DFT results

Within r2SCAN, missing oxygen atom in an amorphous InGaZnO<sub>4</sub> network quenched at 3 K/ps (structure 3, 168 atoms per cell, E<sub>F</sub> = E<sub>C</sub>, μ = ½E(O<sub>2</sub>)) (remark: a learned potential made the glass; not checked against measurements) is found to have a formation energy of the most stable site plus percolation barrier for migration, charge +2 of 3.30 eV.